Calculations on an In-for-Hg substitution in CsCl-type CaHg (1 in every 16 substituted) with DFT-r2SCAN yield a N(E) within ~0.4 eV of EF of 0.553 states/eV per atom.
With DFT-PBEsol, we obtain for a neutral Ca vacancy (7-fold site) in triclinic Ca3RhZn3 (P-1, #2) (28 atoms/cell) a N(E) within ~0.4 eV of EF of 0.549 states/eV per atom.